Task: estimate the PBEsol ΔSCF on r2SCAN+rVV10 geometries result for a surface Al atom (bonded to 3 O, and to F of the adsorbate; 0.3 Å above the adsorbate-free surface's top heavy atom) beside reacted CF3COOH (split into C2F3O2 (on Al) and H (on O)) on clean (0001) face of Al2O3 in the alpha phase (coverage 0.73 × 10¹⁴ cm⁻²) (remark: its lab check passed, but had no case like this; its calibration, in a metal, may not carry over; other products may be lower).
Answer: Al 2p3/2 BE (vs. E_vac of the adsorbate-free surface, one-point calibration to experiment) 78.96 eV